{"compound": "C1 Cu1 N1 Te1", "space_group": "P6₃mc, hexagonal", "method": "vdW-DF2", "computed direct band gap [eV]": 1.270}
{"compound": "C3 Si5", "space_group": "R3m, rhombohedral", "system": "uniaxially strained by +1% along [0001]", "method": "rMS-RPBEl", "electronic DOS in a window of about ±0.2 eV centered on the Fermi energy [states/eV per atom]": 0.161}